First-principles data

At the DFT-r2SCAN level, the chlorine-on-oxygen substitutional defect in amorphous indium-gallium-zinc oxide (In:Ga:Zn molar ratio of 1:3:6) (where the host O atom was bonded to Zn at 2.15 Å and to In at 2.12, 2.29 and 2.41 Å) (remark: a learned potential made the glass; not checked against measurements; one site in one model; includes a lasting rearrangement of the glass) shows a Fermi level, counted upwards from the conduction band minimum, at which the ion takes two electrons and parts into a neutral O vacancy and a distant ion (charge +1) of 0.92 eV.